Calculated properties

PBEsol on r²SCAN geometries run on RuAl in Pm-3m, Li dissolved, chemical potentials bounded by the elemental phases or spontaneous vacancy formation, competing compounds not considered (remark: the same calculation in r2SCAN missed its lab check; this route is in doubt) finished: Q (V_Ru mechanism, equilibrium, Ru-rich, from the most stable site) = 3.94 eV, Ru-rich equilibrium activation enthalpy of diffusion via V_Al, with its most stable site as the zero of energy = 6.21 eV, Al-rich equilibrium activation enthalpy of diffusion via V_Ru, with its most stable site as the zero of energy = 2.69 eV, Q (V_Al mechanism, equilibrium, Al-rich, from the most stable site) = 9.96 eV